Calculations on WMoTe4 [P-6m2] with r²SCAN+rVV10 yield a bulk modulus of 40 GPa.

Calculations on ZnPdMg2 [P4/mmm] with PET-OMat-S (machine-learned potential) yield a bulk modulus of 65 GPa.

With PET-OMat-S (machine-learned potential), we obtain for NiCdS2 [Fd-3m] a bulk modulus of 79 GPa.

Calculations on NbTaLiRbO6 [R3m] with PBEsol yield a bulk modulus of 140 GPa.

With PET-OMAD-S (machine-learned potential), we obtain for Zn3Cu3P4 [P-43m] a bulk modulus of 97 GPa.

Calculations on SiSn [P6_3mc] with GFN1-xTB (tight binding) yield a bulk modulus of 63 GPa.

With LDA, we obtain for La2FeMnO6 [Fm-3m] a bulk modulus of 176 GPa.

Calculations on SnMn2V [Fm-3m] with SevenNet-0 (machine-learned potential) yield a bulk modulus of 183 GPa.

Calculations on MgCuFeMo [P4mm] with PET-OMat-S (machine-learned potential) yield a bulk modulus of 121 GPa.

Calculations on AlGaInN3 [Cm] with MACE-MPA-0 (machine-learned potential) yield a bulk modulus of 161 GPa.

With PBEsol, we obtain for hafnium silicate [Cmmm] a bulk modulus of 259 GPa.

Calculations on NiWP2 [P-3m1] with PET-OMat-S (machine-learned potential) yield a bulk modulus of 185 GPa.